Computed values

| compound | symmetry | theory | calculated energy gap [eV] |
|---|---|---|---|
| ZnSc5GaAl4O16 | P2/m | HSE06 | 4.70 |
| BaBeO$_2$ | Fmmm, #69 | HSE06 | 4.51 |
| Cs$_2$Zr$_9$C$_6$Bi$_2$Te$_2$ | R$\bar{3}$, #148 | PBEsol | 0.00 |
| SiPSe | P21 | r2SCAN+rVV10 | 1.97 |
| La$_3$Bi$_2$Se | P$\bar{3}$m1, #164 | r2SCAN+rVV10 | 0.00 |
| Na7Ba4CaMg4SiO4(PO4)7 | P1 | r²SCAN | 5.77 |
| Zr$_2$TeO$_6$ | P2$_1$/c, #14 | TASK | 4.30 |
| CaCu$_2$HfO$_4$ | Pnnm, #58 | r²SCAN | 2.76 |